First-principles data

ωB97M-V/SMD//B3LYP-D4 run on the aqueous cleavage of the Ge-O bond of GeF3-OSi(OH)3 (a cluster model of a silicate of Ge) by HF, 3 further explicit waters, etchant at 1 mol/L, an alternative to the lowest path found, associative path (remark: this method missed its lab check; rough, as a constrained structure stands in for a saddle) finished: Gibbs free energy barrier at 25 °C (largest rise from the reactants or any preceding minimum) = 50.2 kJ/mol
LC-ωPBE-D3(BJ)/SMD//B3LYP-D4 run on aqueous-phase hydrolysis by H2O of the Si–O bond of the SiO_xN_y model cluster Si(NH2)2(OH)-OSiH3, 3 further explicit waters, in pure water, a second alternative to the lowest path found, associative path (remark: this method missed its lab check) finished: Gibbs free energy barrier at 25 °C (largest rise from the reactants or any preceding minimum) = 72.0 kJ/mol
ωB97M-V/SMD//B3LYP-D4 run on Si–Si cleavage step in silicon wet etching by aqueous OH⁻ with N(CH3)4⁺ (cluster model SiH2F-SiH3), 3 additional explicit water molecules, 1 M preassociated etchant, associative pathway (remark: this method missed its lab check; rough, as its top isn't a saddle) finished: Gibbs free energy barrier at 25 °C (largest rise from the reactants or any preceding minimum) = 27.4 kJ/mol, log₁₀(k_TST/s⁻¹) per bond (25 °C, [preassociated etchant] = 1 M) = 8.0
ωB97M-V/C-PCM//B3LYP-D4 run on aqueous-phase scission of the yttrium–oxygen bond in YCl2(H2O)-OY(OH)2(H2O) (a molecular model for Y2O3) by H3PO4, explicit solvation by 3 further H2O, 1 mol dm⁻³ etchant, mechanism in which the metal first coordinates the new ligand (remark: this method missed its lab check; the metal has fewer neighbors than in many solids, so may react far more easily than its film; the metal may hold too few waters; ωB97M-V's barriers on metals are below measured ones; forms with a further bridge, which can be much lower, were left out) finished: Gibbs free energy barrier at 25 °C (largest rise from the reactants or any preceding minimum) = 74.7 kJ/mol, decadic logarithm of the Eyring–Polanyi rate per bond in s⁻¹ at 25 °C with etchant at 1 mol dm⁻³ = -0.3
PBE0-D3(BJ)/SMD//B3LYP-D4 run on reaction of ClO⁻ with Si(OH)2-Si in aqueous solution (Si-Si bond oxidation, (100)-like edge of a Si10 cage cluster capped with H), +3 explicit H₂O, c(etchant) = 1 mol/L, stepwise oxidation, alternative to the most favorable path found (remark: this method missed its lab check; only the oxidant's O transfer was searched, and its Cl transfer may be much faster) finished: Gibbs free energy barrier at 25 °C (largest rise from the reactants or any preceding minimum) = 52.3 kJ/mol
LC-ωPBE-D3(BJ)/SMD//B3LYP-D4 run on aqueous-phase rupture of the Ge–O linkage in Ge(OH)3-OSiH3, a cluster mimicking the oxide on SiGe, by the OH⁻ anion, microsolvated by 4 extra waters, 1 mol/L etchant, associative route, not the most favorable path found (remark: this method missed its lab check) finished: Gibbs free energy barrier at 25 °C (largest rise from the reactants or any preceding minimum) = 32.6 kJ/mol
ωB97M-V/C-PCM//B3LYP-D4 run on the aqueous oxidation of the Ge-Si bond of GeH2(OH)-SiH3 (a cluster model of SiGe) by H2SO5, 3 further explicit waters, etchant at 1 mol/L, its parts already together, an alternative to the lowest path found, one-step oxidation (remark: this method missed its lab check; ωB97M-V's barriers for Ge and SiGe are far above those from measured etch rates) finished: Gibbs free energy barrier at 25 °C (largest rise from the reactants or any preceding minimum) = 92.0 kJ/mol
PBE0-D3(BJ)/SMD//B3LYP-D4 run on aqueous-phase Si-O bond-breaking reaction between the H2F3⁻ anion and Si(OH)2F-OH, 3 extra explicit H2O, [etchant] = 1 M, associative pathway (remark: this method missed its lab check) finished: Gibbs free energy barrier at 25 °C (largest rise from the reactants or any preceding minimum) = 38.9 kJ/mol, decadic logarithm of the Eyring–Polanyi rate per bond in s⁻¹ at 25 °C with etchant at 1 mol dm⁻³ = 6.0